ferroelectric orthorhombic (Pca2_1) ZrO$_2$ with 3.12% uncompensated oxygen vacancies (per O site) ((001) film strained 0% biaxially, Zr$_{32}$O$_{62}$ model cell, O migrating across the cation planes during uniform switching via Pbcm) was studied in DFT (r2SCAN) (remark: the same calculation in r2SCAN+rVV10 missed its lab check; real films switch at far lower fields), where its intrinsic coercive field from the path's steepest slope (forward) equals 13.6 MV/cm and its intrinsic coercive field from the path's steepest slope (backward) equals 13.5 MV/cm.
Within r2SCAN+rVV10, Er-doped polar orthorhombic ZrO$_2$ (Pca2₁) with Er on 6.25% of cation sites and charge-compensating vacancies on 1.56% of O sites (ε = +2% (biaxial), (001) film, Zr$_{30}$Er$_2$O$_{63}$ SQS supercell, uniform P reversal, spacer and polar layers trading places) (remark: this method missed its lab check; the path passes a structure below both polar states; probably an upper bound; real films switch at far lower fields) is found to have an intrinsic coercive field from the path's steepest slope (forward) of 24.0 MV/cm and an intrinsic coercive field from the path's steepest slope (backward) of 22.8 MV/cm.
Hf$_{0.5}$Zr$_{0.5}$O$_2$ (Pca2₁) (ε = -2% (biaxial), (101) film, Hf$_{16}$Zr$_{16}$O$_{64}$ SQS supercell, uniform P reversal, oxygen moving across the cation planes via a Pbcm structure) was studied in DFT (LDA) (remark: the same calculation in r2SCAN+rVV10 missed its lab check; real films switch at far lower fields), where its intrinsic coercive field from the path's steepest slope (forward) equals 14.5 MV/cm and its intrinsic coercive field from the path's steepest slope (backward) equals 14.7 MV/cm.
wurtzite-type AlN with magnesium substituted on 8.33% and hafnium on 8.33% of the cation sites (uniform switching path through layered-hexagonal, (0001) film, ε$_{biax}$ = 0%, one quasirandom Al$_{40}$Mg$_4$Hf$_4$N$_{48}$ cell) was studied in DFT-PBEsol (remark: the same calculation in r2SCAN+rVV10 missed its lab check; real films switch at far lower fields), where its intrinsic coercive field from the path's steepest slope (forward) equals 26.8 MV/cm and its intrinsic coercive field from the path's steepest slope (backward) equals 26.1 MV/cm.
polar orthorhombic (Pca21) Hf$_{0.5}$Zr$_{0.5}$O$_2$ with La on 6.25% of the cation sites and Ta on 6.25% of the cation sites (ε = -2% (biaxial), (001) film, Hf$_{14}$Zr$_{14}$La$_2$Ta$_2$O$_{64}$ SQS supercell, uniform P reversal, spacer and polar layers trading places) was studied in DFT (r2SCAN) (remark: the same calculation in r2SCAN+rVV10 missed its lab check; real films switch at far lower fields), where its intrinsic coercive field from the path's steepest slope (forward) equals 12.0 MV/cm and its intrinsic coercive field from the path's steepest slope (backward) equals 12.0 MV/cm.
Within r2SCAN+rVV10, wurtzite-type AlN with magnesium substituted on 8.33% and silicon on 8.33% of the cation sites (uniform switching path through layered-hexagonal, (0001) film, ε$_{biax}$ = +1%, one quasirandom Al$_{40}$Mg$_4$Si$_4$N$_{48}$ cell) (remark: this method missed its lab check; real films switch at far lower fields) is found to have an intrinsic coercive field from the path's steepest slope (forward) of 34.3 MV/cm and an intrinsic coercive field from the path's steepest slope (backward) of 34.6 MV/cm.